At the GGA-PBE level, neutral Li at an interstitial site in rhombohedral ordered Ge0.125Si0.875 (space group R3m, #160) (32-site supercell) shows a calculated width of the largest electronic gap close to EF of 0.532 eV and a calculated energy gap between occupied and unoccupied states of 0.000 eV.